Computed values

According to r²SCAN, CsNiRhCl6 (No. 162) ([11-20]–[1-100] shear strain: +4.5%) has a maximum site-projected spin moment of 1.422 μB. At the GGA-PBEsol level, CsCrTeO6 (No. 149) (at 5 GPa) shows a maximum site-projected spin moment of 0.978 μB.